When Al2PAs (R3m) (-3% biaxial strain in the (0001) plane) is calculated with HSE06@PBE, the calculated energy gap is 1.7 eV.
We ran HSE06 hybrid DFT on Sc2Al3BN6 (P3m1) and found that its calculated energy gap is 3.6 eV.
We ran HSE06@PBE on epsilon-GaTe (P-6m2) and found that its calculated energy gap is 0.7 eV. Experimentally, GaTe (C2/m) has a band gap of 1.69 eV (298 K).
We ran DFT (PBEsol) on TiVCu3In3 (P4mm) and found that its calculated energy gap is 0.0 eV.
We ran HSE06 hybrid DFT on wurtzite GaAs (P63mc) and found that its calculated energy gap is 1.4 eV. As measured, GaAs (phase not stated) has a band gap of 1.42 eV (approximate, undoped).
We ran r²SCAN+rVV10 on Al2GaN4Sc (Pm) and found that its calculated energy gap is 3.5 eV.
When AlInO3 (R32) is calculated with HSEsol, the calculated energy gap is 3.9 eV.
When Cd3Cu3P4 (P-42m) (under 8 GPa pressure) is calculated with DFT-LDA, the calculated energy gap is 0.0 eV.
We ran DFT (PBEsol) on SrPbTi2O6 (P4mm) and found that its calculated energy gap is 1.9 eV. As measured, Pb0.5Sr0.5TiO3 (alloy) has an optical gap of 3.55 eV (film).
When WMoS3Se (P3m1) is calculated with PBE0@PBE, the calculated energy gap is 1.9 eV.
When Sb2Se2Te (R-3m) (+3% biaxial strain in the (0001) plane, other dimensions held) is calculated with PBE0@PBE, the calculated energy gap is 1.0 eV.
When GeNi2Si (P21/m) ((001) in-plane biaxial strain of +1.2%) is calculated with DFT (PBEsol), the calculated energy gap is 0.0 eV.
We ran HSEsol on InLi2O4Sc (I-4m2) and found that its calculated energy gap is 4.4 eV.
When GeIrPdSi (Pm) (+2.4% biaxial strain in (100), no Poisson relaxation) is calculated with DFT-LDA, the calculated energy gap is 0.0 eV.
We ran HSE06@PBE on N4Zr3 (I-43d) and found that its calculated energy gap is 2.7 eV. Measurements on N4Zr3 (cubic (c-N4Zr3), I-43d) find a band gap of 1.6 eV.
When Al3InN4 (Cm) is calculated with HSE06@PBE, the calculated energy gap is 3.5 eV.